GeAs4Se8 (space group F-43m, No. 216) by r2SCAN+rVV10 -> bulk modulus 40 GPa
ZnSc3N2 (space group P6_3/mmc, No. 194) by r2SCAN -> bulk modulus 125 GPa
Mn4Co3 (space group I4/mmm, No. 139) by r2SCAN -> bulk modulus 162 GPa
V3GaN (space group Cmcm) by r2SCAN -> bulk modulus 157 GPa
half-Heusler LiAlSi by r2SCAN -> bulk modulus 67 GPa
Cu2MoO5 (space group C2/m) by r2SCAN+U+rVV10 -> bulk modulus 67 GPa
thorium disilicide (space group P6/mmm, No. 191) by r2SCAN -> bulk modulus 114 GPa
CuAsSe (space group Pbcn, No. 60) by r2SCAN -> bulk modulus 68 GPa